First-principles data

At the r2SCAN + SOC level, Ag2CaS2 (No. 164) shows an intrinsic Seebeck coefficient at 900 K with DOS scattering of -672 μV/K.
According to HSE06 + SOC, ordered Hf0.25Zr0.75S2 (No. 166) has an intrinsic Seebeck coefficient at 900 K with DOS scattering of -429 μV/K.
At the r2SCAN + SOC level, chalcopyrite InAgSe2 (remark: The undoped crystal's own electrons and holes change the coefficient by 10 μV/K or more up to 10¹⁸ per cm³ at 600 K and up to 10¹⁹ at 900 K, and the second set's often at heavier doping and lower temperature too. Those values, of which some even have their sign reversed, hang on the gap, and on giving electrons and holes the same relaxation time. r2SCAN usually makes a gap too narrow. HSE06 gives these bands a gap of 0.90 eV) shows an intrinsic Seebeck coefficient at 300 K with DOS scattering of -613 μV/K, an intrinsic Seebeck coefficient at 600 K with DOS scattering of -295 μV/K and an intrinsic Seebeck coefficient at 900 K with DOS scattering of -188 μV/K.
At the r2SCAN + SOC level, AgBi2CuO2Se2 (P-4m2) (remark: The undoped crystal's own electrons and holes change the coefficient by 10 μV/K or more up to 10¹⁹ per cm³ at 600 K and up to 10²⁰ at 900 K, and the second set's often at heavier doping and lower temperature too. Those values, of which some even have their sign reversed, hang on the gap, and on giving electrons and holes the same relaxation time. r2SCAN usually makes a gap too narrow. HSE06 gives these bands a gap of 0.83 eV) shows an intrinsic Seebeck coefficient at 300 K with DOS scattering of -636 μV/K, an intrinsic Seebeck coefficient at 600 K with DOS scattering of -302 μV/K and an intrinsic Seebeck coefficient at 900 K with DOS scattering of -202 μV/K.
At the HSE06 + SOC level, BiCa2Ba2PO (No. 107) shows an intrinsic Seebeck coefficient at 300 K with DOS scattering of -258 μV/K, an intrinsic Seebeck coefficient at 600 K with DOS scattering of -140 μV/K and an intrinsic Seebeck coefficient at 900 K with DOS scattering of -82 μV/K.
According to HSE06 + SOC, GeSe2 (No. 72) has an intrinsic Seebeck coefficient at 900 K with DOS scattering of -853 μV/K.
According to HSE06 + SOC, InScSe2 (No. 166) has an intrinsic Seebeck coefficient at 300 K with DOS scattering of 736 μV/K, an intrinsic Seebeck coefficient at 600 K with DOS scattering of 391 μV/K and an intrinsic Seebeck coefficient at 900 K with DOS scattering of 271 μV/K.
According to HSE06, SnAgHo (No. 186) has an intrinsic Seebeck coefficient at 300 K with DOS scattering of 8 μV/K, an intrinsic Seebeck coefficient at 600 K with DOS scattering of 20 μV/K and an intrinsic Seebeck coefficient at 900 K with DOS scattering of 26 μV/K.
According to HSE06 + SOC, SnSr2 (No. 62) has an intrinsic Seebeck coefficient at 300 K with DOS scattering of -688 μV/K, an intrinsic Seebeck coefficient at 600 K with DOS scattering of -382 μV/K and an intrinsic Seebeck coefficient at 900 K with DOS scattering of -261 μV/K.
At the r2SCAN + SOC level, SnSr3Se4 (No. 25) (remark: The undoped crystal's own electrons and holes change the coefficient by 10 μV/K or more up to 10¹⁸ per cm³ at 900 K, and the second set's often at heavier doping and lower temperature too. Those values hang on the gap, and on giving electrons and holes the same relaxation time. r2SCAN usually makes a gap too narrow. HSE06 gives these bands a gap of 0.98 eV) shows an intrinsic Seebeck coefficient at 600 K with DOS scattering of -205 μV/K and an intrinsic Seebeck coefficient at 900 K with DOS scattering of -178 μV/K.
At the r2SCAN + SOC level, Zn2Ca2As3 (No. 12) (remark: The undoped crystal's own electrons and holes change the coefficient by 10 μV/K or more up to 10¹⁸ per cm³ at 600 K and up to 10¹⁹ at 900 K, and the second set's often at heavier doping and lower temperature too. Those values hang on the gap, and on giving electrons and holes the same relaxation time. r2SCAN usually makes a gap too narrow. HSE06 gives these bands a gap of 0.80 eV) shows an intrinsic Seebeck coefficient at 300 K with DOS scattering of -364 μV/K, an intrinsic Seebeck coefficient at 600 K with DOS scattering of -23 μV/K and an intrinsic Seebeck coefficient at 900 K with DOS scattering of 78 μV/K.
At the r2SCAN + SOC level, Sn2Rb2O3 (No. 166) shows an intrinsic Seebeck coefficient at 600 K with DOS scattering of 614 μV/K and an intrinsic Seebeck coefficient at 900 K with DOS scattering of 458 μV/K.